First-principles data

Q: What does DFT (PBEsol) give for LaBiAl₂O₆ [P4₂/mcm, tetragonal] (remark: doubtful: it includes the strain energy of another functional's geometry)?
A: The energy relative to the I-42m ordering is 2.495 meV atom⁻¹.